Computed values

According to PBEsol, a neutral Si vacancy (site 3 of 5) in SnSi5C6 in P3m1 (48-atom cell) has an average outward relaxation of the first-neighbor shell around the defect of 0.257 Å and a maximum host-atom displacement of 0.294 Å.
According to PBE, a neutral W vacancy (next to 4 C and 1 N) in W2Cr2CN in P4mm (24-atom cell) has an average outward relaxation of the first-neighbor shell around the defect of 0.015 Å and a maximum host-atom displacement of 0.134 Å.
At the PBEsol level, a neutral Sb-on-As antisite (site 2 of 3) in ordered GaP₀.₁₂₅As₀.₇₅Sb₀.₁₂₅ in #25 (32-atom cell) shows an average outward relaxation of the first-neighbor shell around the defect of 0.127 Å and a maximum host-atom displacement of 0.128 Å.
According to PBEsol, a neutral Sb-on-Al antisite (site 4 of 6) in ordered AlAs₀.₅Sb₀.₅ in #1 (24-atom cell) has an average outward relaxation of the first-neighbor shell around the defect of 0.233 Å and a maximum host-atom displacement of 0.771 Å.